DFT results

zinc-blende cadmium(II) sulfide, +3% axial strain along [110] at fixed cross-section
functional: GGA-PBEsol
electron effective mass: 0.11 electron masses
observed: unstrained CdS (P63mc): electron mass = 0.2 m_e (at Γ)